Computed values

Formula & Symmetry & System & Method & Remark & Result \\
\hline
In-Zn-O in the amorphous phase (In:Zn at. ratio 1:2) & - & O atom (bonded to 2 In and 2 Zn; 3.24 Å from the defect) at an O vacancy holding one H (charge -1; as H on metal; the missing O was bonded to 4 Zn; nearest metals Zn at 1.7 Å, Zn at 1.7 Å, Zn at 1.9 Å, Zn at 2.3 Å and Zn at 3.2 Å) & r²SCAN & such values missed their lab check; a learned potential made the glass; it may ionize in a larger cell; metals trap two of the electrons, and in HSE06 such forms are almost never as stable as charge +1 & nuclear quadrupole coupling constant C_Q of ¹⁷O 3.20 MHz; EFG asymmetry parameter η 0.15 \\
a-InGaZnO (In:Ga:Zn = 1:2:1) & - & Ga atom (neighbours O at 1.85, 1.87, 1.88, 2.08 and 2.14 Å; nearest metal In at 2.99 Å), defect-free, quenched sample 7 & r2SCAN ΔSCF & not checked against measurements; a learned potential made the glass & Ga 2p core-level binding energy shift relative to the Ga average in the defect-free film 0.07 eV \\
one nitrogen atom introduced into the amorphous W$_4$N structure & - & in one cell, at the most stable site, with nearby atoms W 2.03, W 2.03, W 2.04, W 2.23, W 2.31 Å away & r²SCAN & a learned potential made the glass & QTAIM charge on N -1.48 e; estimated partial volume per N atom 6.8 Å3; maximum host-atom displacement (N atom) 1.31 Å \\
Si(111) (top Si atoms each bonded to one OH) after replacing 7.8 OH/nm² with F & - & reaction OH(surface) + HF(g) → F(surface) + H2O(g), 1.15 nm² cell & r2SCAN+rVV10 & this method missed its lab check on metals & average reaction energy from zero to this coverage -0.30 eV; average ΔE of reaction over the coverage range from 5.2 per nm² to the present coverage -0.27 eV \\
a-InGaZnO (In:Ga:Zn = 1:4:1) & - & O atom (neighbours Ga at 1.84 Å (which has 4 O), Ga at 1.89 Å (4 O), Ga at 1.90 Å (4 O)), defect-free, quenched sample 8, 1 eV broadening, energy scale calibrated to ZnO's measured peak & r2SCAN with a full core hole & not checked against measurements; a learned potential made the glass & O K-edge absorption intensity at the top of peak 1 of 2 (as a cross section) 1.39 Mb; oxygen K-edge photoabsorption cross section at peak 2 of 2 0.89 Mb \\
IrSi & Pnma & indium-for-iridium substitution (In$_{\mathrm{Ir}}$) & r²SCAN & not checked against measurements & solution energy of In relative to bulk In and bulk Ir 1.81 eV \\
In-Zn-O in the amorphous phase (In:Zn at. ratio 2:1) & - & In atom (bonded to 4 O; 2.90 Å from the defect) at interstitial H (charge -1; as a hydroxyl; nearest metals Zn at 2.1 Å, Zn at 2.4 Å, In at 2.7 Å, In at 2.8 Å and In at 2.9 Å) & r²SCAN & such values missed their lab check, which had only other elements; a learned potential made the glass; it may ionize in a larger cell; metals trap two of the electrons, and in HSE06 such forms are almost never as stable as charge +1 & ¹¹⁵In NMR quadrupolar coupling parameter C_Q -350 MHz; EFG asymmetry parameter η 0.47 \\
zinc-blende Ge$_{0.5}$Si$_{0.5}$ & F$\bar{4}$3m & niobium-for-silicon substitution (Nb$_{\mathrm{Si}}$), ordered model, charge -1, 2 unpaired electrons & r2SCAN + T-matrix & not checked against measurements; leaves out scattering by the defect's spin or reorientation; the real, disordered material conducts heat much less well & lowest resonance frequency in phonon scattering from the phase shifts, including broad resonances 2.1 THz \\
gaseous SnH2Et2 & - & name: diethyldihydridotin & binary-encounter-Bethe (BEB) theory on G0W0 levels//ωB97X-D3(BJ) & not checked against measurements & 10 eV total electron ionisation (EI) cross-section 0.0405 Å²; 12 eV total electron ionisation (EI) cross-section 0.730 Å²; 15 eV total electron ionisation (EI) cross-section 2.74 Å²; 20 eV total electron ionisation (EI) cross-section 6.99 Å²; 30 eV total electron ionisation (EI) cross-section 12.8 Å²; 50 eV total electron ionisation (EI) cross-section 16.8 Å² \\
N$_2$TaTi & I4$_1$/amd & migration of the Be$_{\mathrm{N}}$–V$_{\mathrm{N}}$ pair, an ordered alloy & r²SCAN & this method missed its lab check; diffusion in real samples may be far faster & equilibrium-vacancy diffusion activation energy with the chemical potential set by N$_2$ 4.29 eV \\
bare W(110) & - & ordered monolayer of the carboxylic acid C13H23F3O2 (R-COOH → RCOO* + ½ H2, R = 12,12,12-trifluorododecyl), 4.04 molecules per nm², 2 per cell & rev-vdW-DF2 & not checked against measurements; a carboxylate has bent over, and binds through its carbon too & average reaction energy per adsorbate (uncoated surface and gas as reference, negative = favourable) -3.10 eV; reaction energy per unit area relative to the uncoated surface and gas-phase molecules (negative = favorable) -12.5 eV/nm² \\
hydrogenated amorphous silicon carbide (a-SiC:H, 42 at.% H, Si$_{40}$C$_{44}$H$_{60}$ cell) & - & reaction Si-H + CH3OH → Si-OCH3 + H2 of one molecule with one Si-H bond, at one 1.49 Å bond picked for a low transition state, with the attacked Si bonded to 1 H and 3 C, and the leaving H to 1 Si, at the transition state & r2SCAN+rVV10 & the glass is a bond-switching model & QTAIM charge of the attacked Si center 2.81 e; Bader effective charge of the departing H atom -0.57 e; net Bader charge on the reacting molecule's O -1.32 e; AIM charge on the hydrogen atom being transferred 0.54 e \\
Si$_2$W & I4/mmm & cadmium diffusion by exchange with a vacancy, on Si's site, paired with a vacancy of Si & optB86b-vdW on r2SCAN geometries & not checked against measurements; may not be converged with the cell's size & impurity–vacancy binding energy (positive if attractive) -0.03 eV \\
adsorbate-free anatase TiO$_2$(001) & - & etch step PF3(g) → F (on 1 Ti) + PF2 (on 1 O and 1 Ti) (PF3 breaking its P-F bond), 1.28 nm² cell & r2SCAN+rVV10 & other bonds change too; the saddle covers only a later part of the step; the surface is metastable, as it has a lower form & Bader charge on the reacting Ti atom in the transition state 2.38 e; Bader charge on the reacting O atom in the transition state -1.48 e; Bader charge on the reacting P atom in the transition state 2.33 e; Bader charge on the reacting F atom in the transition state -0.72 e \\
reaction MoCp(CO)2(NO)* → MoCp(CO)(NO)* + CO* on Mo(321) precovered with 10.8 H per nm² & - & 1.67 nm² cell & rev-vdW-DF2 & - & d$_{TS}$(Mo-C), breaking bond 3.28 Å; ν‡ (magnitude of the imaginary frequency, fixed slab) 25 cm⁻¹; net Bader charge on the adsorbate in the activated complex -3.06 e; ZPE(TS) − ZPE(reactant state) -0.02 eV \\
surface-bound Al(CH$_3$CH(CH$_2$)CH$_3$)Cl$_2$ on RuAl (110), Al/Ru-terminated & - & - & rev-vdW-DF2 & - & intramolecular Al–Cl bond length of the adsorbed species 2.24 Å \\
Ga-Zn-O in the amorphous phase (Ga:Zn at. ratio 2:1) & - & O atom (bonded to 2 Ga and 1 Zn; 3.08 Å from the defect) at an O vacancy holding one H (charge +1; as H on metal; the missing O was bonded to 2 Ga and 1 Zn; nearest metals Ga at 1.9 Å, Zn at 2.0 Å, Ga at 2.5 Å, Ga at 2.5 Å and Zn at 3.5 Å) & r²SCAN & such values missed their lab check; a learned potential made the glass; includes a lasting rearrangement of the glass & nuclear quadrupole coupling constant C_Q of ¹⁷O 5.59 MHz; EFG asymmetry parameter η 0.24 \\
monoclinic Ga$_2$O$_3$ & - & calcium–vacancy complex (Ca$_{\mathrm{Ga}}$–V$_{\mathrm{Ga}}$), on the Ga site with 4 O neighbours at a mean 1.84 Å and the Ga site with 6 O neighbours at a mean 2.00 Å, net spin 1 μB at charge -1 and 0 μB at charge -2 & HSE & one charge is never the lowest (negative U); the carrier changes its orbital on the way; the host also self-traps holes; from an extrapolated curve; such barriers missed their lab check, and real ones can be far lower & classical h⁺ capture barrier (CCD curve crossing, q$_{initial}$ = -2) 0.09 eV \\
ordered PbZr$_{0.5}$Ti$_{0.5}$O$_3$ & R3m & bromine-for-oxygen substitution (Br$_{\mathrm{O}}$), on the 9b site with 1 Ti + 1 Zr neighbours at a mean 2.05 Å & r2SCAN with HSE06 band edges & a further charge may be stable; this method missed its lab check & only thermodynamically stable charge state 1 e \\
loss of one O atom from adsorbed HCOOH to the Ir(111) surface, leaving CHOH* and O*, at a CH$_2$CHCH$_2$ precoverage of 2.9 per nm² & - & 1.03 nm² cell & harmonic transition-state theory on r2SCAN+rVV10//rev-vdW-DF2 & the same calculation in rev-vdW-DF2 missed its lab check on clean surfaces' barriers & log10 k$_{fwd}$ (s⁻¹) at 200 °C 1.9; log10 k$_{fwd}$ (s⁻¹) at 300 °C 3.6; log10 k$_{fwd}$ (s⁻¹) at 400 °C 4.8; log10 of the site-normalized backward rate constant in s⁻¹ at unit coverages, 300 °C 5.7 \\
Ni at the Cu(001)/TiN(001) coincidence interface & - & one solute atom per 0.83 nm², matched at 13:9 surface cells, rotated by 33.7°, TiN strained by 1.5% and 1.5% & r²SCAN & this method missed its lab check; an idealized interface, with no sites tried inside the TiN & Rice-Wang embrittlement energy per solute atom, signed negative for embrittlers and positive for cohesion enhancers, solute ending up on the Cu fracture surface 0.63 eV; segregation-induced change in ideal work of fracture per unit area, solute ending up on the Cu fracture surface 0.12 J m⁻² \\
layered hexagonal Al$_{0.75}$Sc$_{0.25}$N (layers constrained to be planar) co-doped with 8.33% Ti on the cation sublattice and 8.33% C on the anion sublattice & - & stress-free, one quasi-random Al32Sc12Ti4C4N44 cell & GGA-PBEsol & not checked against measurements & lattice constant a 3.423 Å; lattice parameter c 4.274 Å \\
formation of SiF$_3$(OCH$_2$SiH$_3$) and H$_2$SO$_4$ from SiF$_3$(CH$_2$SiH$_3$) and S(O)$_2$(OH)(OOH) in aqueous solution & - & undissociated molecules at 1 mol/L in pure water, no explicit solvent & PBE0-D3(BJ)/SMD//B3LYP-D4 & checked against only a few measurements & ΔG of reaction (25 °C) -305.0 kJ/mol \\
C & Fd$\bar{3}$m & substitutional technetium (Tc$_{\mathrm{C}}$), charge 0, spin 1/2, about D2d symmetry, nucleus: C with 3 C at 1.50 to 1.51 Å and 1 Tc at 1.83 Å, 1.83 Å from the atom with the most spin, mean of 4 alike & HSE & - & A$_{iso}$(¹³C) -15.2 MHz; dipolar ¹³C hyperfine coupling constant T (A∥ = a$_{iso}$ + 2T) 0.68 MHz; net spin within the atom's Voronoi cell 0.010 electrons; l = 0 projected spin population in the atom's PAW sphere -0.002 electrons; integrated p spin density inside the atomic PAW sphere -0.013 electrons \\
reaction of In(CH$_3$)$_3$ with H$_2$O$_2$ to form In(CH$_3$)$_2$(OOH) and CH$_4$ in the gas phase & - & - & transition-state theory with Eckart tunneling on r2SCAN-D4//ωB97X-D3(BJ) & the same calculation in ωB97M-V missed its lab check on rates & log₁₀[k$_∞$(100 °C)/(cm³ molec⁻¹ s⁻¹)] -15.1; log₁₀[k$_∞$(200 °C)/(cm³ molec⁻¹ s⁻¹)] -14.9; log₁₀[k$_∞$(300 °C)/(cm³ molec⁻¹ s⁻¹)] -14.7; log₁₀[k$_∞$(400 °C)/(cm³ molec⁻¹ s⁻¹)] -14.6 \\
the aqueous cleavage of the Sn-N bond of SnF3-NHSn(OH)3 (a cluster model of the oxidised surface of a nitride of Sn) by HF2⁻ & - & 3 further explicit waters, etchant at 1 mol/L, a path on which the metal first binds the new group & LC-ωPBE-D3(BJ)/SMD//B3LYP-D4 & this method missed its lab check; the metal has fewer neighbors than in many solids, so may react far more easily than its film; the metal may hold too few waters; ωB97M-V's barriers on metals are below measured ones; forms with a further bridge, which can be much lower, were left out & Gibbs free energy of activation ΔG‡ at 25 °C for the greatest climb from the reactants or any previously reached minimum 116.9 kJ/mol; lg(k/s⁻¹) per bond from Eyring theory at 25 °C and c(etchant) = 1 mol/L -7.7 \\
a-InGaZnO (In:Ga:Zn = 5:1:6) & - & O atom (bonded to 1 Ga and 3 Zn; 2.01 Å from the defect) at interstitial H (charge -1; as a hydroxyl; nearest metals Zn at 2.4 Å, Zn at 2.4 Å, Zn at 2.4 Å, Ga at 2.6 Å and In at 2.7 Å) & HSE06 on r2SCAN geometries & such values missed their lab check; a learned potential made the glass; it may ionize in a larger cell; metals trap two of the electrons, and in HSE06 such forms are almost never as stable as charge +1; includes a lasting rearrangement of the glass & nuclear quadrupole coupling constant C_Q of ¹⁷O -2.51 MHz \\
solid Al(C8H11N2)2(Me) (C8H11N2 has SMILES CC(C)N=Cc1ccc[n-]1) & - & molecular crystal, space group P21/c, 8 formula units per primitive cell & r2SCAN-D4//rev-vdW-DF2 & the same calculation in rev-vdW-DF2 missed its lab check on differences between like compounds & static sublimation energy without vibrational contributions 127.2 kJ/mol; approximate solid-to-gas enthalpy change at 298 K (static energy change − 2RT) 122.2 kJ/mol; change in D4 dispersion energy on sublimation (static, gas minus crystal) 79.2 kJ/mol \\
HfSiO4 & I41/amd & Si on Hf's site next to Y on Hf's site, charge 0, spin 1/2, about Cs symmetry, nucleus: O with 1 Si at 1.70 Å and 1 Y at 2.50 Å, with the most spin & PBEsol on HSE06 geometries & a lower, rearranged state exists & ¹⁷O Fermi contact term -19.2 MHz; ¹⁷O anisotropic hfi parameter (A∥ − a)/2 -84.3 MHz; nuclear quadrupole coupling constant of ¹⁷O -8.38 MHz; net spin within the atom's Voronoi cell 0.580 electrons \\
the aqueous cleavage of the Zn-O bond of Zn(OH)(H2O)2-OZn(OH)(H2O)2 (a cluster model of an oxide of In, Ga, Zn or Sn, such as IGZO or ITO) by HF2⁻ with NH4⁺ & - & 3 further explicit waters, etchant at 1 mol/L, its parts already together, a path on which the metal first binds the new group & PBE0-D3(BJ)/SMD//B3LYP-D4 & this method missed its lab check; the metal has fewer neighbors than in many solids, so may react far more easily than its film; the metal may hold too few waters; ωB97M-V's barriers on metals are below measured ones; forms with a further bridge, which can be much lower, were left out & activation free energy at 25 °C (largest rise from the reactants or any earlier minimum, on or off the pathway) 69.0 kJ/mol; log₁₀(k$_{TST}$/s⁻¹) per bond (25 °C, [preassociated etchant] = 1 M) 0.7 \\
Cl on O's site in amorphous In-Ga oxide (In:Ga = 1:2) & - & - & HISS & a learned potential made the glass; not checked against measurements & standard deviation over sites of the Fermi level, counted upwards from the conduction band minimum, at which the ion takes two electrons and parts into a neutral O vacancy and a distant ion (charge +1) 0.39 eV \\
loss of one H atom from adsorbed RhH(CO)$_4$ to the Rh(111) surface, leaving Rh(CO)$_4$* and H*, at a hydrogen precoverage of 9.9 atoms per nm² & - & 1.01 nm² cell & harmonic transition-state theory on rev-vdW-DF2 & this method missed its lab check on clean surfaces' barriers; an adsorbed state may be short-lived; it may split as it lands; may be too fast, as any rise to the separated fragments isn't counted & log10 k$_{fwd}$ (s⁻¹) at 200 °C 13.0; log10 k$_{fwd}$ (s⁻¹) at 300 °C 13.1; log10 k$_{fwd}$ (s⁻¹) at 400 °C 13.1 \\